Calculated properties

* YMg4Zn2 (P42/mnm): r2SCAN colour CIELAB (L*) 87, colour CIELAB (a*) 0.00, colour CIELAB (b*) 7, colour CIELAB (C*) 7
* WC-type TaAs: r2SCAN colour CIELAB (L*) 75, colour CIELAB (a*) 0.00, colour CIELAB (b*) 4, colour CIELAB (C*) 4